Calculated properties

r2SCAN+rVV10 gives layered hexagonal (held flat) AlN with Mg on 12.5% of the cation sites and Zr on 12.5% of the cation sites, with the dopants filling adjacent basal planes in turn (stress-free, Al36Mg6Zr6N48 cell) a volume per cation of 21.27 Å3 and an axial ratio of 1.233. r2SCAN+rVV10 predicts that Hf-substituted wurtzite AlN (cation-site fraction 6.25%) with compensating cation vacancies (cation-site fraction 2.08%) ((0001) film at +3% biaxial strain, one quasi-random Al44Hf3N48 cell, lowest unconstrained path found for polarization reversal in 48 formula units) has a saddle-point volume per cation site of 22.20 Å3, a (c/a)_TS of 1.518 and a calculated band gap (at the transition state) of 2.95 eV. r2SCAN+rVV10 gives rs-AlN with 8.33 cation% Zn and 8.33 cation% Ge (stress-free, one quasi-random Al40Zn4Ge4N48 cell) a volume per cation of 16.85 Å3. r2SCAN+rVV10 predicts that polar orthorhombic (Pca21) ZrO$_{2}$ with Sc on 12.5% of the cation sites and compensating vacancies on 3.12% of the O sites ((001) film at 0% biaxial strain, one quasi-random Zr28Sc4O62 cell, lowest unconstrained path found for polarization reversal in 32 formula units) has a saddle-point volume per cation site of 33.72 Å3 and a calculated band gap (at the transition state) of 4.24 eV.